First-principles data

Task: estimate the DFT-r2SCAN result for In3GaN2Sb2 in No. 12.
Answer: average distance from the N site to its 6 nearest neighbors 2.541 Å